Calculated properties

gas-phase reaction TaCl2(NMe2)3 → TaCl(NMe2)3 + Cl | PBE0-D3(BJ) | Ta-Cl distance to the leaving ligand in the reactant: 2.428 Å | total Wiberg-Mayer bond order to the leaving ligand: 0.66 | relaxed force constant of the bond that breaks: 151 N/m | Bader charge on the leaving ligand in the reactant: -0.70 e | electronic dissociation energy to unrelaxed fragments: 536 kJ/mol